Simulation summary

Compound & Space group & System & Functional & Remark & Result \\
\hline
4H-SiC & - & complex formed by a substitutional Mg impurity at the Si site and a substitutional Sc impurity at the Si site, ground-state structure at each charge state q & DD-r2SCAN & the spin is unsure; not checked against measurements & transition level above valence band (0/-1) 0.82 eV; pressure coefficient of the transition level's height above the valence band (0/-1) -1 meV/GPa; pressure coefficient of the transition level's depth below the conduction band (0/-1) 4 meV/GPa \\
monoclinic HfO$_{2}$ & - & complex formed by a substitutional Ba impurity at the Hf site and a substitutional W impurity at the Hf site, ground-state structure at each charge state q & r²SCAN & its two charges lie on unlike sites or axes; not checked against measurements & transition level above valence band (0/-1) 2.82 eV; pressure coefficient of the transition level's height above the valence band (0/-1) 26 meV/GPa; pressure coefficient of the transition level's depth below the conduction band (0/-1) -21 meV/GPa \\
AlN & - & complex formed by a substitutional Hf impurity at the Al site and a substitutional Si impurity at the Al site, ground-state structure at each charge state q & DD-r2SCAN & not checked against measurements & transition level above valence band (+1/0) 5.26 eV; pressure coefficient of the transition level's height above the valence band (+1/0) 15 meV/GPa; pressure coefficient of the transition level's depth below the conduction band (+1/0) 29 meV/GPa \\
HfZrO$_{4}$ & Pc & substitutional C impurity at the O site, on the O sublattice with 1 Hf and 2 Zr neighbours, average bond length 2.11 Å, total magnetization 1 μB for q = +1 and 0 μB for q = 0, in a metastable structure at q = +1 & HSE & one charge is never the lowest (negative U) & transition level above valence band (+1/0) 3.01 eV; transition level below conduction band (+1/0) 2.60 eV \\